{"formula": "magnesium in place of an titanium atom in amorphous Ru50Ti50", "case": "sample mean, one value per site", "xc": "r²SCAN", "remark": "this method missed its lab check; a learned potential made the glass; only 1 site gave a value; sites were chosen for an easy hop of the host's atom", "activation energy of the vacancy hop relative to Ti's own (barrier difference less binding) [eV]": -0.63}